{"formula": "Mg4SeTe4Zn", "sg": "Cm", "case": "+2.25% biaxial strain in the (001) plane, other dimensions held", "xc": "DFT (LDA)", "remark": "doubtful", "reciprocal of the direction-averaged inverse hole effective mass [mₑ]": 0.368}
{"formula": "Hg3Mg2S6Zn", "sg": "P3m1", "case": "at 0.5 GPa", "xc": "DFT-r2SCAN", "reciprocal of the direction-averaged inverse hole effective mass [mₑ]": 0.392}